the SiF3-CF3 cluster (modelling a low-k film, as deposited or after a plasma) undergoing Si-C bond cleavage by HF in water (associative attack at 1 molar etchant, with 3 more water molecules included explicitly) was studied in r²SCAN-D4/SMD//B3LYP-D4 (remark: this method missed its lab check; no saddle was found, so a constrained structure stands in for it; in ωB97M-V/SMD it lies below a neighboring minimum, so is no barrier from that side), where its Gibbs energy of the first transition state relative to the separated reactants (Si-F forms and 2 H transfers, 25 °C) equals 27.9 kJ/mol. the aqueous oxidation of the Ge-Ge bond of Ge(OGeH3)(GeH3)2-GeH3 (a cluster model of germanium under its native oxide) by HO2⁻ (with 3 extra water molecules treated explicitly, 1 mol L⁻¹ etchant, oxidation via a multistep mechanism) was studied in LC-ωPBE-D3(BJ)/SMD//B3LYP-D4 (remark: this method missed its lab check; no saddle was found, so a constrained structure stands in for it), where its Gibbs energy of the first transition state relative to the separated reactants (Ge-O forms, 25 °C) equals 20.5 kJ/mol. Within r²SCAN-D4/SMD//B3LYP-D4, H2SO5 oxidation of the Si–H bond of the Si model cluster Si(SiH3)F2–H in water (3 extra explicit H2O, preassociated etchant at 1 mol/L, multistep oxidation) (remark: this method missed its lab check; in ωB97M-V/SMD it lies below a neighboring minimum, so is no barrier from that side) is found to have a Gibbs energy of the first transition state relative to the separated reactants (Si-O forms and H transfer, 25 °C) of 44.8 kJ/mol. Within LC-ωPBE-D3(BJ)/SMD//B3LYP-D4, the aqueous cleavage of the Sn-O bond of Sn(OH)3-OZn(OH)(H2O)2 (a cluster model of an oxide of In, Ga, Zn or Sn, such as IGZO or ITO) by HCl (3 further explicit waters, etchant at 1 mol/L, its parts already together, a path on which the metal first binds the new group) (remark: this method missed its lab check; includes the metal's uptake of water; the metal may hold too few waters; forms with a further bridge, which can be much lower, were left out) is found to have a Gibbs energy of the first transition state relative to the separated reactants (Sn-Cl forms, 25 °C) of -113.0 kJ/mol and a Gibbs energy of the product complex relative to the separated reactants (25 °C) of -126.3 kJ/mol. the H3PO4-assisted Si-N hydrolysis step in aqueous etching of SiBN (modeled by the SiF3-NHBH2 cluster) (associative attack at 1 molar etchant, with 3 more water molecules included explicitly) was studied in ωB97M-V/C-PCM//B3LYP-D4 (remark: this method missed its lab check; no saddle was found, so a constrained structure stands in for it), where its Gibbs energy of the first transition state relative to the separated reactants (Si-O forms, 25 °C) equals 60.8 kJ/mol. Within ωB97M-V/C-PCM//B3LYP-D4, the aqueous cleavage of the In-O bond of In(OH)2(H2O)-OZn(OH)(H2O)2 (a cluster model of an oxide of In, Ga, Zn or Sn, such as IGZO or ITO) by HF with H3O⁺ (3 further explicit waters, etchant at 1 mol/L, its parts already together, a path on which the metal first binds the new group) (remark: this method missed its lab check; includes the metal's uptake of water; the metal may hold too few waters; forms with a further bridge, which can be much lower, were left out) is found to have a Gibbs energy of the first transition state relative to the separated reactants (In-F forms, 25 °C) of -108.1 kJ/mol, a Gibbs energy of the intermediate relative to the separated reactants (with the bond whole and a new group other than water on the metal, 25 °C) of -158.3 kJ/mol, a Gibbs energy of the second transition state relative to the separated reactants (In-O breaks and H transfer, 25 °C) of -104.6 kJ/mol and a Gibbs energy of the product complex relative to the separated reactants (25 °C) of -136.1 kJ/mol. Within PBE0-D3(BJ)/SMD//B3LYP-D4, Si-Ge bond oxidation in an aqueous medium with H2O2 as the oxidizing agent (SiGe represented by a Si(GeH3)(OH)F-GeH3 cluster) (with 3 extra water molecules treated explicitly, 1 mol L⁻¹ etchant, oxidation via a multistep mechanism) (remark: this method missed its lab check; in ωB97M-V/SMD it lies below a neighboring minimum, so is no barrier from that side) is found to have a Gibbs energy of the first transition state relative to the separated reactants (Si-O forms and H transfer, 25 °C) of 41.6 kJ/mol. Within LC-ωPBE-D3(BJ)/SMD//B3LYP-D4, Si–Si bond cleavage in SiH(SiH3)F-SiH3 (a cluster model of silicon) via acid hydrolysis with aqueous H3O⁺ (associative attack at 1 molar etchant, with 3 more water molecules included explicitly) (remark: this method missed its lab check; no saddle was found, so a constrained structure stands in for it; probably too high, as the hydronium must stay beside the bond) is found to have a Gibbs energy of the first transition state relative to the separated reactants (Si-O forms, 25 °C) of 74.2 kJ/mol. Within r²SCAN-D4/SMD//B3LYP-D4, the aqueous cleavage of the Si-O bond of Si(CH3)(OH)2-OH (a cluster model of a low-k organosilicate) by water (helped by H3PO4) (3 further explicit waters, etchant at 1 mol/L, associative path) (remark: this method missed its lab check; in ωB97M-V/SMD it lies below a neighboring minimum, so is no barrier from that side) is found to have a Gibbs energy of the first transition state relative to the separated reactants (Si-O forms and 2 H transfers, 25 °C) of 65.8 kJ/mol. Within PBE0-D3(BJ)/SMD//B3LYP-D4, the aqueous cleavage of the Ge-O bond of Ge(GeH3)3-OGeH3 (a cluster model of germanium's native oxide) by acid hydrolysis with H3O⁺ (associative attack at 1 molar etchant, with 3 more water molecules included explicitly) (remark: this method missed its lab check; no saddle was found, so a constrained structure stands in for it) is found to have a Gibbs energy of the first transition state relative to the separated reactants (Ge-O forms, 25 °C) of 38.3 kJ/mol. Within ωB97M-V/SMD//B3LYP-D4, the aqueous cleavage of the Si-N bond of SiCl(OH)2-NHSiH3 (a cluster model of nitride with leftover Cl) by HF with H3PO4 (3 further explicit waters, etchant at 1 mol/L, its parts already together, associative path) (remark: this method missed its lab check; in ωB97M-V/SMD it lies below a neighboring minimum, so is no barrier from that side) is found to have a Gibbs energy of the first transition state relative to the separated reactants (Si-O forms and H transfer, 25 °C) of 39.9 kJ/mol and a Gibbs energy of the second transition state relative to the separated reactants (H transfer, 25 °C) of 45.9 kJ/mol. Within LC-ωPBE-D3(BJ)/SMD//B3LYP-D4, the aqueous cleavage of the Si-O bond of SiF3-OAl(OH)3⁻ (a cluster model of a silicate of Al) by F⁻ (3 further explicit waters, etchant at 1 mol/L, associative path) (remark: this method missed its lab check; in ωB97M-V/SMD it lies below a neighboring minimum, so is no barrier from that side; continuum solvation is poor at so high a charge; includes the metal's uptake of water; the metal may hold too few waters; forms with a further bridge, which can be much lower, were left out) is found to have a Gibbs energy of the first transition state relative to the separated reactants (Si-F forms, 25 °C) of 43.1 kJ/mol. cleavage of the Si-C bond in SiF3-C6H5 by aqueous F⁻, a cluster model for as-deposited and plasma-treated low-k dielectrics (associative attack at 1 molar etchant, with 3 more water molecules included explicitly) was studied in LC-ωPBE-D3(BJ)/SMD//B3LYP-D4 (remark: this method missed its lab check; no saddle was found, so a constrained structure stands in for it), where its Gibbs energy of the first transition state relative to the separated reactants (Si-F forms, 25 °C) equals 33.4 kJ/mol. the aqueous oxidation of the Si-Si bond of SiH-Si under the dimer of a nine-atom cage cut from Si(100) and capped with H (a cluster model of silicon) by peracetic acid (with 3 extra water molecules treated explicitly, 1 mol L⁻¹ etchant, oxidation via a multistep mechanism) was studied in ωB97M-V/C-PCM//B3LYP-D4 (remark: this method missed its lab check; no saddle was found, so a constrained structure stands in for it), where its Gibbs energy of the first transition state relative to the separated reactants (Si-O forms, 25 °C) equals 102.4 kJ/mol. H3O⁺-mediated In–As bond hydrolysis in InCl2(H2O)–AsH2 (InAs cluster model) in aqueous solution (hydrolysis reaction, 3 additional explicit waters, etchant concentration 1 mol/L) was studied in ωB97M-V/SMD//B3LYP-D4 (remark: this method missed its lab check; includes the metal's uptake of water; the metal may hold too few waters), where its Gibbs energy of the first transition state relative to the separated reactants (2 H transfers, 25 °C) equals 72.0 kJ/mol. Within ωB97M-V/SMD//B3LYP-D4, the Si–Ge oxidation reaction between HO2⁻ and the SiF3–Ge(GeH3)3 molecular cluster model of SiGe in aqueous solution (with 3 extra water molecules treated explicitly, 1 mol L⁻¹ etchant, oxidation via a multistep mechanism) (remark: this method missed its lab check; no saddle was found, so a constrained structure stands in for it) is found to have a Gibbs energy of the first transition state relative to the separated reactants (Si-O forms, 25 °C) of 24.8 kJ/mol. Within r²SCAN-D4/SMD//B3LYP-D4, the aqueous oxidation of the Si-Si bond of SiH3-SiH3 (a cluster model of silicon) by H2O2 with HCl (3 extra explicit H2O, preassociated etchant at 1 mol/L, multistep oxidation) (remark: this method missed its lab check; the vibrations don't confirm a saddle) is found to have a Gibbs energy of the first transition state relative to the separated reactants (Si-O forms, 25 °C) of 130.6 kJ/mol. Within ωB97M-V/SMD//B3LYP-D4, H2O2-mediated Hf–O bond cleavage in Hf(OH)3–OTi(OH)3 in water, a cluster model of doped or mixed HfO2, with the O–O bond of H2O2 retained (1 M etchant, 3 more waters treated explicitly, bond from the metal to the incoming group forms first) (remark: this method missed its lab check; includes the metal's uptake of water; the metal may hold too few waters; forms with a further bridge, which can be much lower, were left out) is found to have a Gibbs energy of the first transition state relative to the separated reactants (Hf-O forms, 25 °C) of -21.6 kJ/mol, a Gibbs energy of the first intermediate relative to the separated reactants (with the bond whole and a new group other than water on the metal, 25 °C) of -46.8 kJ/mol, a Gibbs energy of the second transition state relative to the separated reactants (H transfer, 25 °C) of -46.3 kJ/mol, a Gibbs energy of the second intermediate relative to the separated reactants (with the bond whole and a new group other than water on the metal, 25 °C) of -63.6 kJ/mol and a Gibbs energy of the third transition state relative to the separated reactants (2 H transfers, 25 °C) of -19.0 kJ/mol. the aqueous oxidation of the Si-H bond of Si(OSiH3)(SiH3)2-H (a cluster model of silicon's native oxide) by H2O2 with HCl (3 extra explicit H2O, preassociated etchant at 1 mol/L, multistep oxidation) was studied in PBE0-D3(BJ)/SMD//B3LYP-D4 (remark: this method missed its lab check; in ωB97M-V/SMD it lies below a neighboring minimum, so is no barrier from that side), where its Gibbs energy of the first transition state relative to the separated reactants (Si-O forms and 2 H transfers, 25 °C) equals 101.0 kJ/mol.